Computed values

| Compound | Symmetry | Theory | Remark | Formation enthalpy [eV per atom] |
|---|---|---|---|---|
| HgAlInO2Se2 | C2 | DFT-PBE | - | -1.04 |
| Zr2InS3 | P-3m1 | DFT-PBEsol | doubtful: it includes the strain energy of another functional's geometry | -1.31 |
| BaCaHf2O6 | P4/mmm | LAK | - | -3.67 |
| BaCoCO2 | P4/mmm, tetragonal | DFT-PBEsol | doubtful: it includes the strain energy of another functional's geometry | -0.72 |